Simulation summary

Compound; Symmetry; System; expt.; Method; Result
orthorhombic YScAl2N4; Pmm2; -; -; PET-MAD-S 1.6 (machine-learned potential); atomic volume 10.7 Å³ per atom
rhombohedral ordered CdS0.5Se0.5; R3m; -; -; PET-OMat-S (machine-learned potential); atomic volume 28.0 Å³ per atom
monoclinic TaWSe4; C2/m; nanosheet, 1 layer; -; DFT (PBE); work function 5.25 eV
L10 NiMn; -; (110)-oriented surface, 10.2 Å film; -; DFT (PBE); γ_surf 1.74 J/m^2
HfZrSe2Te2; Pm; sheet, 2 layers; -; PBE+D3(BJ); density of states within about 0.2 eV of the Fermi energy 0.207 states/eV per atom
rhombohedral Hg4CdSeTe4; R3m; (11-20)-oriented surface, 6.8 Å film; -; DFT (PBEsol); ionization potential (IP) 5.02 eV
Cu3Au-type MnNi3; -; (111)-oriented surface, 4.0 Å film; -; DFT (PBEsol); "density of states within about 0.2 eV of the Fermi energy 1.188 states/eV per atom; spin polarisation near the Fermi level -50.72 %; largest local magnetic moment (spin contribution) 3.476 μB"
Si2CGe; P3m1; (11-20) surface, 5.1 Å film; -; DFT (PBE); density of states within about 0.2 eV of the Fermi energy 0.451 states/eV per atom
In; -; (001)-oriented film, about 7 Å thick, with Fe for the outermost In; -; optB86b-vdW; "spin polarisation near the Fermi level -33.39 %; largest local magnetic moment (spin contribution) 2.643 μB"
trigonal Hf2TiCN2; P-3m1; -; -; DFT (PBEsol); density of states within about 0.2 eV of the Fermi energy 0.343 states/eV per atom
orthorhombic CaCl2; Pnnm; -; band gap = 10.5 eV (single crystal, XPS and quantum yield); HSE06@PBE; calculated band gap 7.12 eV
Ni; Fm-3m; neutral Ni vacancy, 27-atom cell; -; DFT-LDA; "density of states within about 0.4 eV of the Fermi energy 1.514 states/eV per atom; spin polarisation near the Fermi level -63.27 %; total magnetization of the cell 16.12 μB; largest local magnetic moment (spin contribution) 0.680 μB"